Computed values

[RPBE on rescaled r²SCAN geometries] CoSi (space group P2_13), isolated [100] nanowire with a diameter of 0.78 nm, made, 20 atoms per repeat, as Co10Si10 (remark: this method missed its lab check on elements' work functions): work function = 4.47 eV
[RPBE on rescaled r²SCAN geometries] Ru (space group P6_3/mmc), free-standing (0001) slab, 1.71 nm thick,, 8 atomic layers (remark: this method missed its lab check on elements' work functions): work function = 4.79 eV
[r2SCAN] Ir (space group Fm-3m), free-standing 0.44 nm diameter [111] nanowire, 7 atoms per repeat (remark: this method missed its lab check on elements' work functions; magnetic here, unlike the bulk, perhaps spuriously; counted from a Fermi level inside its gap): work function = 4.91 eV
[r²SCAN+rVV10] bare Cu(111) surface, full inhibitor layer of diethyl sulfide (bound by Et2S → C4H9S* + ½ H2), 1.48 nm² cell, 2.7 molecules per nm² (remark: the full layer is unfavourable at 200 °C and 100 Pa): work function = 3.11 eV
[PBEsol on rescaled r²SCAN geometries] TaAs (space group I4_1md), free-standing (100) slab, 1.21 nm thick,, 7 atomic layers (remark: this method missed its lab check on elements' work functions): work function = 4.74 eV
[rev-vdW-DF2] Si-terminated NiSi2(111) with additional Si adatoms on top, 1.15 nm² cell (remark: at best metastable in rev-vdW-DF2): work function (16.5 per nm²) = 4.76 eV, mean Bader charge per adsorbate (16.5 per nm²) = 0.04 e
[rev-vdW-DF2] H adlayer on the Si-terminated C54 TiSi2(111) surface, 1.36 nm² cell (remark: the surface itself rearranges): work function (22.0 per nm²) = 4.73 eV, mean Bader charge per adsorbate (22.0 per nm²) = -0.60 e, work function (23.5 per nm²) = 4.61 eV, mean Bader charge per adsorbate (23.5 per nm²) = -0.60 e
[PBEsol on rescaled r²SCAN geometries] NiSi (space group Pnma), free-standing (100) slab, 3.07 nm thick,, 48 atomic layers, both faces Si-terminated and cut 0.87 Å above the next Ni layer (remark: this method missed its lab check on elements' work functions): work function = 4.89 eV